DFT results

Mg2ZrSn2Se8 (P2_12_12_1) was studied in r2SCAN, where its calculated density equals 4.90 g/cc, its energy relative to competing phases equals 51 meV/atom and its atomisation energy per atom equals 3.72 eV per atom. Li2Mg6HfW3O18 (P3) was studied in r2SCAN+U, where its calculated density equals 6.17 g/cc. SrSi4O9 (Ama2) was studied in r2SCAN, where its calculated density equals 2.90 g/cc, its energy relative to competing phases equals 43 meV/atom and its atomisation energy per atom equals 6.33 eV per atom. La7Cu8GaO16 (C2/m) was studied in r2SCANh, where its calculated density equals 5.52 g/cc. Within LDA, CsSeS (P-1) is found to have a calculated density of 4.20 g/cc and an energy relative to competing phases of 51 meV/atom. HgC12F23 (P-1) was studied in rev-vdW-DF2, where its calculated density equals 2.66 g/cc and its energy relative to competing phases equals 407 meV/atom. CsHf12In3Bi3 (C2/m) was studied in r2SCAN+rVV10, where its calculated density equals 11.54 g/cc, its energy relative to competing phases equals 3 meV/atom, its atomisation energy per atom equals 5.34 eV per atom and its density of states at the Fermi level equals 0.67 per eV per atom. Within r2SCAN, Li6Cu4Zn4BeSi5S20 (I-4) is found to have a calculated density of 3.06 g/cc, an energy relative to competing phases of 14 meV/atom and an atomisation energy per atom of 3.90 eV per atom. Within r2SCAN, Zr6N7Te2 (P-3m1) is found to have a calculated density of 6.44 g/cc, an atomisation energy per atom of 6.41 eV per atom and a density of states at the Fermi level of 0.093 per eV per atom. CrTiTaO6 (Cmm2) was studied in r2SCAN+U, where its calculated density equals 6.48 g/cc and its energy relative to competing phases equals 13 meV/atom. Within r2SCAN+rVV10, TlSi6 (P-3m1) is found to have a calculated density of 4.09 g/cc, an energy relative to competing phases of 88 meV/atom, an atomisation energy per atom of 4.38 eV per atom and a density of states at the Fermi level of 0.20 per eV per atom. Within r2SCAN, KIr2As2 (I4/mmm) is found to have a calculated density of 8.80 g/cc, an energy relative to competing phases of -93 meV/atom, an atomisation energy per atom of 4.70 eV per atom and a density of states at the Fermi level of 0.25 per eV per atom. Zn19S18 (P3m1) was studied in r2SCAN, where its calculated density equals 4.11 g/cc, its energy relative to competing phases equals 28 meV/atom and its atomisation energy per atom equals 3.12 eV per atom. Within PBEsol, Li2Pd2Al (I4/mmm) is found to have a calculated density of 5.97 g/cc, an energy relative to competing phases of 22 meV/atom and a density of states at the Fermi level of 0.28 per eV per atom. rosiaite-type CaSb2O6 was studied in r2SCAN, where its calculated density equals 5.24 g/cc, its energy relative to competing phases equals -78 meV/atom and its atomisation energy per atom equals 4.76 eV per atom. Within HSE06, La7YO12 (P3m1) is found to have a calculated density of 6.51 g/cc and an energy relative to competing phases of 36 meV/atom. SbIF2 (Pmn2_1) was studied in r2SCAN+rVV10, where its calculated density equals 4.47 g/cc, its energy relative to competing phases equals 84 meV/atom and its atomisation energy per atom equals 3.22 eV per atom. Ti3N4 (Pm-3m) was studied in r2SCAN+rVV10, where its calculated density equals 4.69 g/cc, its energy relative to competing phases equals 286 meV/atom, its atomisation energy per atom equals 6.34 eV per atom and its density of states at the Fermi level equals 0.34 per eV per atom. Within r2SCAN, Sc3HfZrCN4 (R3m) is found to have a calculated density of 6.67 g/cc, an energy relative to competing phases of 14 meV/atom, an atomisation energy per atom of 7.03 eV per atom and a density of states at the Fermi level of 0.12 per eV per atom. Within r2SCAN, RhTi3V4S14 (P3) is found to have a calculated density of 3.71 g/cc, an energy relative to competing phases of 15 meV/atom and an atomisation energy per atom of 4.85 eV per atom. In the lab, TiO2 (Pbcn) shows a density of 4350 kg/m³ (α-PbO2 type, orthorhombic, theoretical (X-ray) density). In the lab, TiO2 (phase not stated) shows a cohesive energy of 6.45 eV per atom (heats of formation). Within r2SCAN, TiO2-II (Pbcn) is found to have a calculated density of 4.33 g/cc, an energy relative to competing phases of 8 meV/atom and an atomisation energy per atom of 6.77 eV per atom. W8Fe2Al (Cmmm) was studied in r2SCAN, where its calculated density equals 16.04 g/cc, its energy relative to competing phases equals 71 meV/atom, its atomisation energy per atom equals 6.96 eV per atom and its density of states at the Fermi level equals 0.42 per eV per atom. Within r2SCAN, SrCu3Al2 (Pnma) is found to have a calculated density of 5.14 g/cc, an energy relative to competing phases of 29 meV/atom, an atomisation energy per atom of 3.72 eV per atom and a density of states at the Fermi level of 0.41 per eV per atom. LiTa(BO3)2 (R-3) was studied in r2SCAN, where its calculated density equals 5.15 g/cc, its energy relative to competing phases equals 61 meV/atom and its atomisation energy per atom equals 6.62 eV per atom. Fe2GaTe (P-62m) was studied in r2SCAN, where its calculated density equals 6.22 g/cc, its energy relative to competing phases equals 362 meV/atom, its atomisation energy per atom equals 3.47 eV per atom and its density of states at the Fermi level equals 0.39 per eV per atom. CsSc12Si2Te12 (P-3m1) was studied in r2SCAN+rVV10, where its calculated density equals 5.40 g/cc, its energy relative to competing phases equals 59 meV/atom, its atomisation energy per atom equals 4.66 eV per atom and its density of states at the Fermi level equals 0.46 per eV per atom. Within r2SCAN, BaTm2O4 (Pnma) is found to have a calculated density of 8.57 g/cc and an energy relative to competing phases of -4 meV/atom. CaPbV2O8 (C2/m) was studied in r2SCAN+U, where its calculated density equals 4.47 g/cc and its energy relative to competing phases equals 28 meV/atom. Na16Hg3Te8 (I4/mmm) was studied in r2SCAN+rVV10, where its calculated density equals 4.11 g/cc, its energy relative to competing phases equals 40 meV/atom and its atomisation energy per atom equals 2.44 eV per atom. Within r2SCAN, Ge5Si (Cmc21) is found to have a calculated density of 4.86 g/cc, an energy relative to competing phases of 21 meV/atom and an atomisation energy per atom of 3.99 eV per atom. Mn4Fe8Ru2Si4Bi5 (Cmmm) was studied in r2SCAN, where its calculated density equals 8.92 g/cc, its energy relative to competing phases equals 282 meV/atom, its atomisation energy per atom equals 4.00 eV per atom and its density of states at the Fermi level equals 0.41 per eV per atom. Pd2Ag (I4/mmm) was studied in r2SCAN, where its calculated density equals 11.35 g/cc, its energy relative to competing phases equals 12 meV/atom, its atomisation energy per atom equals 3.73 eV per atom and its density of states at the Fermi level equals 0.74 per eV per atom.